First-principles data

rhombohedral Sn3Si13 in R3m, V_Sn[0] (site 2 of 3), supercell of 48 atoms, under silicon-rich conditions by SevenNet-0 (machine-learned potential) -> E_form 1.9 eV